First-principles data

| compound | symmetry | case | theory | remark | result | lab value |
|---|---|---|---|---|---|---|
| TiSi2O6 | C2 | -2% uniaxial strain along [010] | DFT-r2SCAN | - | directionally averaged hole effective mass (harmonic mean) 2.754 m_e; strain energy per atom 1.450 meV/atom; uniaxial stress (+ tensile, − compressive) -1.154 GPa | - |
| NbTaLi2O6 | R-3 | - | vdW-DF | - | directionally averaged hole effective mass (harmonic mean) 1.862 m_e; G_Hill 94.15 GPa; Young's modulus (Voigt–Reuss–Hill average) 229.8 GPa; second-order elastic constant C11 253.8 GPa; second-order elastic constant C12 45.98 GPa | - |
| HgZnPI | Pmm2 | +2% biaxial strain in the (001) plane, other dimensions held | DFT (LDA) | - | directionally averaged hole effective mass (harmonic mean) 0.362 m_e; strain energy per atom 8.576 meV/atom; mean in-plane stress (negative in compression) 2.405 GPa | - |
| Al3GaSb2As2 | Cmm2 | +3.6% biaxial strain in the (001) plane | SCAN | - | directionally averaged hole effective mass (harmonic mean) 0.126 m_e | - |
| Zn3MgO4 | P3m1 | -3.6% biaxial strain in the (0001) plane | DFT-PBEsol | doubtful: the differences between the cells may be largely numerical noise or rounding | directionally averaged hole effective mass (harmonic mean) 0.716 m_e | - |
| ZnMg2O3 | Immm | +4.5% biaxial strain in the (001) plane, other dimensions held | DFT-PBE | doubtful | directionally averaged hole effective mass (harmonic mean) 2.962 m_e | - |
| InScAl2N4 | I-4m2 | - | DFT-PBE | doubtful | directionally averaged hole effective mass (harmonic mean) 0.611 m_e | - |
| Ta2ScLaO8 | P2 | - | DFT-PBEsol | doubtful | directionally averaged hole effective mass (harmonic mean) 1.614 m_e | - |
| wurtzite AlAs | P63mc | - | DFT-PBE | - | directionally averaged hole effective mass (harmonic mean) 0.274 m_e; G_Hill 38.42 GPa; Young's modulus (Voigt–Reuss–Hill average) 96.85 GPa; second-order elastic constant C11 123.8 GPa; second-order elastic constant C12 45.29 GPa | AlAs (F-43m): shear modulus 42.4 GPa, Young's modulus 116 GPa |
| Ba2TiSnO6 | P4mm | +1% biaxial strain in the (001) plane, other dimensions held | DFT-PBE | doubtful | directionally averaged hole effective mass (harmonic mean) 1.140 m_e | - |
| Hf2BiKO6 | Amm2 | at 8 GPa | mBJ | - | directionally averaged hole effective mass (harmonic mean) 1.931 m_e | - |
| In2Sc2YN5 | Imm2 | +2% biaxial strain in the (001) plane | DFT-r2SCAN | - | directionally averaged hole effective mass (harmonic mean) 0.371 m_e; strain energy per atom 12.40 meV/atom; mean in-plane stress (negative in compression) 7.696 GPa | - |